Simulation summary

NaSc2S3 (P63/mmc) by HSE06 -> computed electronic band gap 0.00 eV
Ba3IrO6 (Fm-3m) by r2SCAN -> magnetic moment 0.00 μB per atom
LaAuSb2 (I4/mmm) by r2SCAN+rVV10 -> DOS at E_F 0.23 per eV per atom
Rb2WBr4Cl2 (C2/m) by r2SCAN+U+rVV10 -> V_zz at the Br nucleus 28.6 ×10²¹ V/m², EFG asymmetry parameter η at the Br site 0.18, magnitude of e²qQ/h at the Br site 213 MHz, highest Br NQR frequency 107 MHz, V_zz at the Cl nucleus 11.1 ×10²¹ V/m², EFG asymmetry parameter η at the Cl site 0.47